Simulation summary

LaNiCu4 (P-6m2), element: Ni
functional: DFT (r2SCAN)
mean screening shift of Ni 2p3/2: -0.21 eV